Task: estimate the r²SCAN result for a neutral Cu vacancy in Sr3Rh2Cu (R-3c) (24-atom cell).
Answer: DOS within ~0.4 eV of E_F 0.617 states/eV per atom

Task: estimate the HSE06 result for the trigonal Sr2CN2F2 (11-20) surface (P-3m1) (8.0 Å slab).
Answer: specific surface energy 0.54 J/m²

Task: estimate the r²SCAN+D3(BJ)-ATM result for substitutional P on the Te site (P_Te) in orthorhombic Y2Se2Te (Immm) (1-in-7 replacement).
Answer: total magnetic moment per cell 1 μ_B and largest local magnetic moment (spin contribution) 0.624 μ_B

Task: estimate the HISS result for the tetragonal Mo3Cr4 (110) surface (I4/mmm) (4.2 Å slab).
Answer: DOS within ~0.2 eV of E_F 0.853 states/eV per atom

Task: estimate the HSEsol+SOC result for orthorhombic TlO4Cl (Pnma).
Answer: calculated energy band gap 5.90 eV

Q: What does r²SCAN give for the (100) surface of CsLiCdTe2 (I-4m2) (4.6 Å film)?
A: The ionization energy is 4.78 eV.

Q: What does LDA give for substitutional In on the Mg site (In_Mg) in tetragonal MgScZr2C (P4/mmm) (1-in-8 replacement)?
A: The DOS within ~0.4 eV of E_F is 0.700 states/eV per atom.

Task: estimate the r²SCAN result for Ta3NbSn2O12 (P1) (remark: doubtful).
Answer: m_e* 1.82 m_0

Q: What does rev-vdW-DF2 give for a neutral Sn-on-Pd antisite defect (Sn_Pd) (site 1 of 3) in orthorhombic Pd5Sn (Cmmm) (36-atom simulation cell)?
A: The DOS within ~0.4 eV of E_F is 0.634 states/eV per atom.

Task: estimate the r²SCAN+rVV10 result for substitutional Co on the Fe site (Co_Fe) (site 2 of 3) in monoclinic Hf6Fe5Ni (C2/m) (1-in-10 replacement) (remark: doubtful: the cells may be in different spin or electronic states, so their differences needn't come from the stated change).
Answer: DOS within ~0.4 eV of E_F 0.561 states/eV per atom and total magnetic moment per cell 5.792 μ_B

Task: estimate the r²SCAN result for a neutral Mg-site vacancy (V_Mg) in orthorhombic MgAg2TeSe4 (Imma) (32-atom simulation cell).
Answer: mean outward relaxation of the nearest neighbours around the defect 0.203 angstrom and maximum change in position of a host atom 0.288 angstrom

Q: What does HSE06+D3 give for a sheet of trigonal BSe (P-3m1) (3-layer slab)?
A: The ionization energy is 5.74 eV.

Task: estimate the LDA result for neutral interstitial N (N_i) in triclinic Ga7N2P3As2 (P1) (28-atom simulation cell, with respect to the elemental phases) (remark: doubtful: it includes the strain energy of another functional's geometry).
Answer: formation enthalpy 1.60 eV

Task: estimate the HSE06 result for Ir3Rh3Al2 (Pmmm).
Answer: DOS within ~0.4 eV of E_F 0.587 states/eV per atom

Q: What does mBEEF give for Nb2WSi3Ge3 (C2)?
A: The E_f is -0.26 eV per atom.

Task: estimate the HSE06 result for hexagonal Ga2S3.
Answer: calculated width of the largest electronic gap close to E_F 2.976 eV and calculated energy of the lowest unoccupied state relative to the highest occupied state 2.976 eV
As measured, Ga2S3 (Cc) has a band gap of 3.2 eV.